We ran PBEsol on ScCu2InO4 in C2/m (+2% uniaxial strain along [001]) and found that its mean transverse strain is -0.486 %.
When Hf2Cr3Si in P63/mmc is calculated with PBE, the volume is 15 Å³ per atom.
When a two-dimensional (2D) nanosheet of Al2PBr is calculated with rSCAN, the ionization energy is 5.0 eV.
When GaAlN2 in Cm (Cm order with 44% unlike pairs) is calculated with PBEsol, the formation energy is -1.1 eV per atom.
We ran MEAM (force field) on L11 NiCu in R-3m (+3% uniaxial strain along [0001], other dimensions held) and found that its energy relative to the unstrained cell is 9.175 meV/atom and its uniaxial stress, positive in tension is 8.319 GPa.
We ran GFN1-xTB (tight binding) on ordered Ge0.125Si0.875 in P-43m (-2.4% (001) biaxial strain) and found that its volume is 22 Å³ per atom.
When ordered Sn0.5Ge0.25Si0.25O2 in Cmmm (-0.5% (010) biaxial strain) is calculated with PBEsol, the static dielectric constant is 13.
We ran PBE+D3(BJ) on a two-dimensional (2D) nanosheet of Sb2SSeI2 and found that its theoretical smallest direct gap is 1.757 eV.
We ran LAK on VTi3Si2Ge2 in Pm (+2.4% biaxial strain in the (010) plane, other dimensions held) and found that its density of states within about 0.2 eV of the Fermi level is 0.504 states/eV per atom.
When CsRb2NiF5 in P4/mbm is calculated with PBE+U, the magnetic moment is 0.2 μB per atom.
We ran PBE on Cr4NdC in Cmmm and found that its volume is 14 Å³ per atom.
We ran revTPSS on Sn8AuPd in C222 (remark: doubtful) and found that its density of states within about 0.2 eV of the Fermi level is 0.437 states/eV per atom.